Compound & Symmetry & System & Functional & Result & expt. \\
\hline
tetragonal AlCuCo & #107 & +1.5% strain applied along the [100] axis & DFT-r2SCAN & length of lattice vector c 8.531 angstrom; density 7.131 g/cm³; mean nearest-neighbor separation 2.436 angstrom; minimum distance from Cu to its nearest neighbors 2.487 angstrom; longest Cu bond length in the first coordination shell 2.882 angstrom & - \\
tetragonal ordered Ga₀.₂Al₀.₈N & #87 & -1.5% strain applied along the [100] axis & DFT-HSE06 & length of lattice vector c 4.090 angstrom; density 4.911 g/cm³; mean nearest-neighbor separation 1.994 angstrom; minimum distance from Al to its nearest neighbors 1.974 angstrom; longest Al bond length in the first coordination shell 2.049 angstrom; average transverse strain 0.415 % & - \\
Y5LiIn4 & P4/mmm & +1.6% uniaxial strain along [100] & DFT-r2SCAN & length of lattice vector c 19.11 angstrom; density 5.753 g/cm³; mean nearest-neighbor separation 3.232 angstrom; minimum distance from In to its nearest neighbors 3.208 angstrom; longest In bond length in the first coordination shell 3.902 angstrom; average transverse strain -0.641 % & - \\
chalcopyrite GaAgS₂ & #122 & +1.2% equibiaxial strain in (100) & DFT-r2SCAN & length of lattice vector c 10.53 angstrom; density 4.634 g/cm³; mean nearest-neighbor separation 2.357 angstrom; minimum distance from S to its nearest neighbors 2.291 angstrom; longest S bond length in the first coordination shell 2.562 angstrom; strain along the (100) plane normal -1.606 % & unstrained GaAgS2 (I-42d): c = 10.304 Å; unstrained GaAgS2 (chalcopyrite, I-42d): density 4.72 g/cm³ (X-ray) \\